Simulation summary

## PdSi [Pnma], free-standing 0.87 nm diameter [010] nanowire, 14 atoms per repeat, as Pd7Si7
r2SCAN meta-GGA results
share of the bulk's bonds lost in the ideal cut (bonds of up to 2.93 Å): 30 %
share of undercoordinated atoms in the ideal cut: 79 %